DFT results

tetragonal Ba$_2$In$_7$Ge (No. 99) by anisotropic Eliashberg theory in r2SCAN -> superconducting transition temperature from anisotropic Eliashberg theory with the r2SCAN functional 1.0 K
La4P3Br (Cmmm) by anisotropic Eliashberg theory in r2SCAN -> superconducting transition temperature from anisotropic Eliashberg theory with the r2SCAN functional 0.0 K
orthorhombic Ti$_4$SiN$_2$ (No. 63) by anisotropic Eliashberg theory in r2SCAN -> superconducting transition temperature from anisotropic Eliashberg theory with the r2SCAN functional 0.7 K
Ag3Cd (I4/mmm) by anisotropic Eliashberg theory in r2SCAN -> superconducting transition temperature from anisotropic Eliashberg theory with the r2SCAN functional 0.0 K
Zr2AlSi (Amm2) by anisotropic Eliashberg theory in r2SCAN -> superconducting transition temperature from anisotropic Eliashberg theory with the r2SCAN functional 0.0 K
tetragonal Ta$_5$Ge$_3$ (No. 140) by anisotropic Eliashberg theory in r2SCAN -> superconducting transition temperature from anisotropic Eliashberg theory with the r2SCAN functional 0.7 K
Sc4Ni2InSi4 (C2/m) by anisotropic Eliashberg theory in r2SCAN -> superconducting transition temperature from anisotropic Eliashberg theory with the r2SCAN functional 0.0 K
orthorhombic Ta$_4$SiC$_2$ (No. 63) by anisotropic Eliashberg theory in r2SCAN -> superconducting transition temperature from anisotropic Eliashberg theory with the r2SCAN functional 0.9 K
Zr3ZnO (Cmcm) by anisotropic Eliashberg theory in r2SCAN -> superconducting transition temperature from anisotropic Eliashberg theory with the r2SCAN functional 1.4 K
cubic BaSmAl$_4$ (No. 216) by anisotropic Eliashberg theory in r2SCAN -> superconducting transition temperature from anisotropic Eliashberg theory with the r2SCAN functional 1.1 K
trigonal niobium hemicarbide (No. 164) by anisotropic Eliashberg theory in r2SCAN -> superconducting transition temperature from anisotropic Eliashberg theory with the r2SCAN functional 0.0 K
hexagonal HoHfB$_4$ (No. 191) by anisotropic Eliashberg theory in r2SCAN -> superconducting transition temperature from anisotropic Eliashberg theory with the r2SCAN functional 0.0 K
tetragonal Ti$_4$WC$_5$ (No. 87) by anisotropic Eliashberg theory in r2SCAN -> superconducting transition temperature from anisotropic Eliashberg theory with the r2SCAN functional 3.1 K
HfZr5N3 (Cmmm) by anisotropic Eliashberg theory in r2SCAN -> superconducting transition temperature from anisotropic Eliashberg theory with the r2SCAN functional 0.9 K
Pd5B2 (C2/c) by anisotropic Eliashberg theory in r2SCAN -> superconducting transition temperature from anisotropic Eliashberg theory with the r2SCAN functional 0.0 K
tetragonal ScZr$_4$N$_4$ (No. 87) by anisotropic Eliashberg theory in r2SCAN -> superconducting transition temperature from anisotropic Eliashberg theory with the r2SCAN functional 13.1 K
rhombohedral BaCu$_2$Ga (No. 166) by anisotropic Eliashberg theory in r2SCAN -> superconducting transition temperature from anisotropic Eliashberg theory with the r2SCAN functional 1.0 K
monoclinic Mg$_2$RuSi$_2$ (No. 12) by anisotropic Eliashberg theory in r2SCAN -> superconducting transition temperature from anisotropic Eliashberg theory with the r2SCAN functional 0.3 K
cubic dititanium carbide by anisotropic Eliashberg theory in r2SCAN -> superconducting transition temperature from anisotropic Eliashberg theory with the r2SCAN functional 0.0 K
orthorhombic Nd$_3$B$_2$N$_3$ (No. 65) by anisotropic Eliashberg theory in r2SCAN -> superconducting transition temperature from anisotropic Eliashberg theory with the r2SCAN functional 11.2 K
orthorhombic ScRuB$_2$ (No. 62) by anisotropic Eliashberg theory in r2SCAN -> superconducting transition temperature from anisotropic Eliashberg theory with the r2SCAN functional 11.3 K
orthorhombic Pd$_4$SnSb$_3$ (No. 44) by anisotropic Eliashberg theory in r2SCAN -> superconducting transition temperature from anisotropic Eliashberg theory with the r2SCAN functional 0.6 K
trigonal HfNb$_2$C$_3$ (No. 164) by anisotropic Eliashberg theory in r2SCAN -> superconducting transition temperature from anisotropic Eliashberg theory with the r2SCAN functional 6.8 K
tetragonal NdAuGa$_3$ (No. 107) by anisotropic Eliashberg theory in r2SCAN -> superconducting transition temperature from anisotropic Eliashberg theory with the r2SCAN functional 0.1 K